With r²SCAN+rVV10, we obtain for Cl$_5$Cu$_2$K$_2$ (Ima2, #46) an E$_{form}$ of -1.4 eV per atom. Calculations on PdTe$_5$Y$_6$ (C2/m, #12) with r²SCAN+rVV10 yield a CIELAB lightness L* of 56, an a* of 6, a CIELAB yellow-blue coordinate b* of -2 and a CIELAB chroma C* of 6. Calculations on FeAsS (P21/c) with r²SCAN shifted to the HSE06 gap yield a long-wavelength refractive index of 4.16, an optical dielectric constant of 17.3, a refractive index at 589 nm of 5.12, a Δn(λ → ∞) of 0.079, a birefringence at 589 nm of 0.710 and a direct absorption onset at α = 1 μm⁻¹ of 1.65 eV. With r²SCAN+U+rVV10, we obtain for I$_4$InKMn (P2$_1$/m, #11) an E$_{form}$ of -1.0 eV per atom. Calculations on C$_{18}$H$_4$Cl$_4$N$_4$S$_4$ (P-1, #2) with r²SCAN+rVV10 yield an E_above_hull of 263 meV per atom, an atomisation energy per atom of 5.35 eV per atom and a calculated density of 2.00 g/cc. Calculations on CrGaIrTi (F-43m, #216) with DFT (r2SCAN) yield a DOS at the Fermi level of 0.61 per eV per atom. With DFT (r2SCAN), we obtain for AlAsRu$_2$ (P4/mmm, #123) a Re ε$_r$ at 633 nm wavelength of 8.7 and an absorptive part ε$_2$ of the complex permittivity for 633 nm light of 20. Calculations on Ge$_4$IrPt$_3$ (Pm, #6) with DFT (r2SCAN) yield a nearest-neighbour Ir–Ge distance of 2.45 Å and a nearest-neighbour Pt–Ge distance of 2.45 Å. Calculations on Fe$_3$Ni$_2$O$_{24}$P$_6$V (R3, #146) with r²SCAN+U yield an occupation n_3p per P atom of 1.0, a P 3p-band center vs. VBM (occupied states) of -5.24 eV, an occupation n_2p per O atom of 5.1 and an O 2p-band center vs. VBM (occupied states) of -3.07 eV. With DFT (r2SCAN), we obtain for Li$_3$NpRh$_2$S$_6$ (C2/m, #12) a nearest-neighbour Rh–S distance of 2.42 Å, a nearest-neighbour Li–S distance of 2.46 Å and a nearest-neighbour Np–S distance of 2.71 Å. Calculations on C$_5$H$_7$N$_3$ (P2$_1$2$_1$2$_1$, #19) with r²SCAN+rVV10 yield an energy spacing of the two uppermost valence bands of 0.00 eV. With r²SCAN+rVV10, we obtain for Cs$_3$S$_4$Sb (Pnma, #62) an average Bader charge of Cs of 0.82 e, an average Bader charge of Sb of 1.64 e and an average Bader charge of S of -1.02 e. Calculations on CuTe2Se2 (C2/c) with r²SCAN+rVV10 yield an ε$_2$ at 3 eV excluding the intraband (Drude) term of 16 and an ε$_2$ at 5 eV excluding the intraband (Drude) term of 5.5. With r²SCAN+rVV10, we obtain for CeCs$_3$La$_2$Se$_6$ (C2/m, #12) an occupation n_4f per Ce atom of 1.2, a Ce 4f-band center vs. VBM (occupied states) of -0.22 eV, an occupation n_4p per Se atom of 4.8 and a Se 4p-band center vs. VBM (occupied states) of -2.51 eV. With r²SCAN shifted to the HSE06 gap + spin-orbit coupling, we obtain for RbPbClF2 (Cmcm) a long-wavelength refractive index of 1.74, an optical dielectric constant of 3.03, a refractive index at 589 nm of 1.78, a Δn(λ → ∞) of 0.028, a birefringence at 589 nm of 0.031 and an Abbe's number of 29. With DFT (r2SCAN), we obtain for Sr2IrZn3Ga4 (P-4m2) a maximum ρλ over the transport axes of 40.9 ×10⁻¹⁶ Ω m².